Calculated properties

c-boron monoarsenide, Si substitutional on B neighboring an As-on-B antisite (Si_B–As_B), charge -1, atom: As with 4 As at 2.38 to 2.72 Å and 1 Si at 2.52 Å, part of the defect by HSE06 ΔSCF on r2SCAN geometries (remark: such values missed their lab check; one k-point can split like atoms by about 0.3 eV) → core-level As 3d binding-energy shift (relative to the perfect crystal) -1.44 eV
zinc-blende gallium monoarsenide in F-43m, cubic, interstitial Li neighboring a Zn substitutional on Ga (Li_i–Zn_Ga), charge 0, atom: As with 3 Ga at 2.45 to 2.47 Å, 1 Li at 2.46 Å and 1 Zn at 2.50 Å, 2.5 Å from the defect by PBEsol ΔSCF on r2SCAN geometries (remark: such values missed their lab check; one k-point can split like atoms by about 0.3 eV) → core-level As 3d binding-energy shift (relative to the perfect crystal) -0.12 eV